{"compound": "intermetallic RhAuAl2", "space_group": "Cmme, #67", "method": "r2SCAN", "mean atomic volume [Å³/atom]": 15}